Simulation summary

Task: estimate the r²SCAN result for an In atom (bonded to 5 O; 3.96 Å from the defect) at interstitial H (charge -1; as a hydroxyl; nearest metals Zn at 2.3 Å, In at 2.5 Å, In at 2.7 Å, In at 2.8 Å and In at 2.9 Å) in In-Zn-O in the amorphous phase (In:Zn at. ratio 2:1) (remark: not checked against measurements; a learned potential made the glass; it may ionize in a larger cell; metals trap two of the electrons, and in HSE06 such forms are almost never as stable as charge +1; without the cell's charged background, about 0.2 eV higher per unit of positive charge; with the core hole its sign may differ).
Answer: initial-state In 1s core-level binding energy shift relative to the In average in the defect-free film -0.01 eV and In 1s binding energy shift without final-state effects, relative to the same atom in the absence of the defect -0.27 eV